Simulation summary

Crystal; Symmetry; Functional; Result
MnPd2Sn4; R-3m, no. 166; r²SCAN; sizes of spin moments (with spin-orbit coupling, Mn) 3.96 μB
ScCoPtGa; F-43m, no. 216; r²SCAN; sizes of spin moments (with spin-orbit coupling, Co) 1.59 μB
NpAm(PO4)2; P-1; r²SCAN; "sizes of spin moments (with spin-orbit coupling, Np) 3.26 μB; sizes of spin moments (with spin-orbit coupling, Am) 5.49 μB; net spin moment (with spin-orbit coupling) 9.71 μB per formula unit"
CsPb2VI8; P-1, no. 2; r²SCAN+U+rVV10; sizes of spin moments (with spin-orbit coupling, V) 2.00 μB
Ca2NiPt4Sb3; P-4m2, no. 115; r²SCAN; sizes of spin moments (with spin-orbit coupling, Ni) 0.87 μB
ReTc2Se4; P1, no. 1; r²SCAN; "sizes of spin moments (with spin-orbit coupling, Tc) 0.35 μB; net spin moment (with spin-orbit coupling) 0.96 μB per formula unit"
Tl2CuPdF6; I4/mmm, no. 139; r²SCAN+U; "sizes of spin moments (with spin-orbit coupling, Cu) 0.75 μB; sizes of spin moments (with spin-orbit coupling, Pd) 1.33 μB"
GdYPt4Sn2; P-6m2, no. 187; r²SCAN; sizes of spin moments (with spin-orbit coupling, Gd) 7.02 μB
NpIrAl4Si2; P4/mmm, no. 123; r²SCAN; sizes of spin moments (with spin-orbit coupling, Np) 3.60 μB
CeGdCu2O2Te2; P4mm, no. 99; r²SCAN; "sizes of spin moments (with spin-orbit coupling, Ce) 0.91 μB; sizes of spin moments (with spin-orbit coupling, Gd) 6.83 μB"
HfFe4Au; F-43m, no. 216; r²SCAN; "sizes of spin moments (with spin-orbit coupling, Hf) 0.50 μB; sizes of spin moments (with spin-orbit coupling, Fe) 2.63 μB; net spin moment (with spin-orbit coupling) 9.29 μB per formula unit"
Rb2VPoSe2; C2/m; r²SCAN+rVV10; sizes of spin moments (with spin-orbit coupling, V) 0.58 μB
MnIrGa; Pnma, no. 62; r²SCAN; sizes of spin moments (with spin-orbit coupling, Mn) 3.72 μB
Fr3FeH6; Fm-3m, no. 225; r²SCAN; "sizes of spin moments (with spin-orbit coupling, Fe) 0.88 μB; net spin moment (with spin-orbit coupling) 1.00 μB per formula unit"
TaV5Mn6; Cmmm, no. 65; r²SCAN; "sizes of spin moments (with spin-orbit coupling, Ta) 0.69 μB; sizes of spin moments (with spin-orbit coupling, V) 1.94 μB; net spin moment (with spin-orbit coupling) 2.29 μB per formula unit"
La2CoNi3Sb4; P-4m2, no. 115; r²SCAN; sizes of spin moments (with spin-orbit coupling, Co) 1.60 μB
Fr2KYbCl6; Fm-3m; r²SCAN+rVV10; "sizes of spin moments (with spin-orbit coupling, Yb) 0.82 μB; net spin moment (with spin-orbit coupling) 0.91 μB per formula unit"
RaYbAgSe3; Cmcm, no. 63; r²SCAN+rVV10; sizes of spin moments (with spin-orbit coupling, Yb) 0.50 μB
CaCeReH6; F-43m, no. 216; r²SCAN; "sizes of spin moments (with spin-orbit coupling, Ce) 0.95 μB; net spin moment (with spin-orbit coupling) 0.99 μB per formula unit"
LiTl3V2Cl9; C2/m; r²SCAN+U; sizes of spin moments (with spin-orbit coupling, V) 2.12 μB
Hf3Zr3FeTe2; P-62m, no. 189; r²SCAN; "sizes of spin moments (with spin-orbit coupling, Fe) 1.61 μB; net spin moment (with spin-orbit coupling) 1.69 μB per formula unit"
Tl2MnF5·H2O; Cmcm, no. 63; r²SCAN+U+rVV10; sizes of spin moments (with spin-orbit coupling, Mn) 3.28 μB
KPuTe4; P4/nbm, no. 125; r²SCAN+rVV10; sizes of spin moments (with spin-orbit coupling, Pu) 4.80 μB
Ba2Pu2O7; Imma, no. 74; r²SCAN; sizes of spin moments (with spin-orbit coupling, Pu) 2.52 μB
MnCmO3; Pnma, no. 62; r²SCAN+U; "sizes of spin moments (with spin-orbit coupling, Mn) 3.34 μB; sizes of spin moments (with spin-orbit coupling, Cm) 6.20 μB; net spin moment (with spin-orbit coupling) 2.84 μB per formula unit"
Ac2NpO5; C2/c, no. 15; r²SCAN+U; "sizes of spin moments (with spin-orbit coupling, Np) 2.44 μB; net spin moment (with spin-orbit coupling) 2.86 μB per formula unit"
Cu2VTe3; C2/m, no. 12; r²SCAN; "sizes of spin moments (with spin-orbit coupling, V) 1.89 μB; net spin moment (with spin-orbit coupling) 1.50 μB per formula unit"
LiPuAg2Sb2; P-3m1, no. 164; r²SCAN; sizes of spin moments (with spin-orbit coupling, Pu) 4.94 μB
NiPt14Sb; Cmmm, no. 65; r²SCAN; sizes of spin moments (with spin-orbit coupling, Ni) 0.94 μB
CaCm2H8; Immm, no. 71; r²SCAN; sizes of spin moments (with spin-orbit coupling, Cm) 6.10 μB
BaFeIrAs2; I-4m2; r²SCAN; sizes of spin moments (with spin-orbit coupling, Fe) 2.86 μB
PdCrTeO6; P42nm, no. 102; r²SCAN; "sizes of spin moments (with spin-orbit coupling, Cr) 2.36 μB; net spin moment (with spin-orbit coupling) 0.75 μB per formula unit"